tetragonal intermetallic Mg$_2$PdNi (space group P4/mmm) by DFT-PBEsol → out-of-plane (c-axis) ρλ product 8.282 10⁻¹⁶ Ω m²
CdAt2 (space group R-3m) by r2SCAN+SOC → directional harmonic mean hole mass ⟨1/m$_h$*⟩⁻¹ 0.412 m₀
Hf2SnSSe5 (space group Cm), +3% uniaxial strain along [010], other dimensions held by rVV10 (remark: without LO-TO splitting) → highest optical phonon frequency at Γ 272 cm⁻¹
trigonal InGa$_2$Al$_3$As$_6$ (indium gallium aluminum arsenide) (space group P3m1), +1.5% biaxial strain in the (0001) plane by DFT-r2SCAN → volume per atom 24.3 Å³ per atom
trigonal intermetallic Hf$_3$Pt$_2$ (space group P-3m1) by DFT-HSE06 → lowest zone-centre optic mode frequency (negative when imaginary) 51.57 cm⁻¹
orthorhombic intermetallic La$_2$ScSn$_2$ (space group Immm) by DFT-HSE06 → E$_{form}$ -0.82 eV/atom
GaGeAs (space group R-3m) by DFT-r2SCAN → lowest zone-centre optic mode frequency (negative when imaginary) 52.18 cm⁻¹
cubic intermetallic Zr$_6$RhSn (space group Pm-3) by DFT-PBEsol → bulk modulus 121 GPa